Simulation summary

WMoS3Se [Cm, no. 8], nanosheet, 3-layer stack by PBE+D3(BJ) (remark: doubtful) -> E_vac − E_VBM 5.58 eV
NaLuS2 [R-3m], (11-20) surface, 7.7 Å film by PBEsol -> E_vac − E_VBM 5.12 eV
fluorite CdF2 [Fm-3m], (110) surface, 11.2 Å film by PBE -> E_vac − E_VBM 7.08 eV; vs lab value: CdF2 (Fm-3m): ionisation energy = 11.7 eV (photoemission threshold, Ar-sputtered and annealed surface, UPS)
wurtzite GaP(10-10) surface, 13.3-Å-thick slab by PBE -> E_vac − E_VBM 5.23 eV; vs lab value: GaP (F-43m): ionisation energy = 6 eV (approximate)
gamma-SnF2 [P41212], (001) surface, 8.2 Å film by HSE06 -> E_vac − E_VBM 6.40 eV
InGaN2 [P3m1], (11-20) surface, 6.7 Å film by RPBE -> E_vac − E_VBM 5.20 eV
θ-Al2O3(100) surface, 5.8-Å-thick slab by PBE -> E_vac − E_VBM 6.98 eV
alpha-SnO [P4/nmm, no. 129], nanosheet, number of layers: 1 by PBE+D3(BJ) -> E_vac − E_VBM 5.40 eV; vs lab value: SnO (P4/nmm): ionisation energy = 4.65 eV (film, p-type, measured in air, photoelectron spectroscopy in air)
HfTiS6 [Pm], sheet, 2 layers by PBE+D3(BJ) (remark: doubtful) -> E_vac − E_VBM 5.78 eV
InSe, nanosheet by PBE -> E_vac − E_VBM 5.66 eV
rutile SnO2(100) surface, 11.9-Å-thick slab by LDA -> E_vac − E_VBM 8.35 eV; vs lab value: SnO2 (P42/mnm): ionisation energy = 7.9 eV (valence band maximum relative to vacuum)
H4MgMnO4, nanosheet by PBEsol (remark: not the ground state) -> E_vac − E_VBM 1.57 eV
GaAl3N4(11-20) surface [P3m1, no. 156], 4.7-Å-thick slab by HSE06@PBE -> E_vac − E_VBM 6.27 eV
ScInAlN3 [Imm2], (010) surface, 4.5 Å film by WC -> E_vac − E_VBM 4.42 eV
MoTe4Br [P-1, no. 2], nanosheet, number of layers: 1 by rVV10 -> E_vac − E_VBM 5.33 eV
scheelite-type YAsO4 [I41/a], (001) surface, 5.6 Å film by r²SCAN -> E_vac − E_VBM 7.72 eV